DFT results

SrCO3 in Ama2 was studied in SevenNet-l3i5 (machine-learned potential), where its formation energy per atom equals -2.26 eV/atom. In the lab, SrCO3 (Pnma) shows a formation enthalpy of -1220.1 kJ/mol (298 K).

CdHg4SeTe4 in R3m was studied in DFT (LDA), where its mean atomic volume equals 32.5 Å³ per atom.

Within hybrid DFT (HSE06), Ru₃TiC in Pm3̄m (remark: without LO-TO splitting) is found to have an ω_max(Γ) of 586 cm^-1.

Within DFT (r2SCAN), Ga3P2As in I-4m2 is found to have a density of 4.554 g/cc, an average nearest-neighbour interatomic distance of 2.381 Å, an a-axis lattice constant of 3.905 Å, a c lattice constant of 16.55 Å and a Ga-site bond length averaged over the 4 nearest neighbours of 2.391 Å.

Within DFT (LDA), NbK₂F₄ in I4/mmm is found to have a formation energy per atom of -2.45 eV/atom.

Hf3P4 in R-3m (on the lattice of Th3P4) was studied in DFT-PBEsol (remark: without LO-TO splitting), where its ω_max(Γ) equals 244 cm^-1.

ordered Sn₀.₅Ge₀.₂₅Si₀.₂₅ in C2 (uniaxial [100] strain of -1.2%) was studied in GFN1-xTB (tight binding), where its strain energy per atom equals 0.906 meV atom⁻¹ and its applied uniaxial stress (σ > 0 for tension) equals -0.886 GPa.

AlAu₂Mg in Fm3̄m was studied in DFT (r2SCAN), where its formation energy per atom equals -0.49 eV/atom.